Computed values

At the r²SCAN+rVV10 level, B2S2O9 in C2 (+0.5% biaxial strain in the (001) plane) shows a calculated smallest direct gap of 8.063 eV.